First-principles data

* FePrO₄ (Cmc2₁), (001) surface plane: r²SCAN (remark: may be polar) γ_surf 1.03 J/m²
* Pd₃Ca₂Li (R3̄m), (101̄1) surface plane: r²SCAN γ_surf 1.01 J/m²
* Sn₅As₂Te₂ (P3̄m1), (011̄1) surface plane: r²SCAN+rVV10 γ_surf 0.45 J/m²
* Y₃S₄ (Pm3̄m), (100) surface plane: r²SCAN γ_surf 0.63 J/m²
* Nb₂Ta₅ (P6/mmm), (0001) surface plane: r²SCAN γ_surf 2.50 J/m²
* ScS (P6₃/mmc), (101̄0) surface plane: r²SCAN γ_surf 0.82 J/m²
* Co₄Fe₃Mn (Im3̄m), (211) surface plane: r²SCAN γ_surf 2.91 J/m²
* ordered Hg₀.₅Cd₀.₅Te (F4̄3m), (210) surface plane: r²SCAN+rVV10 γ_surf 0.43 J/m²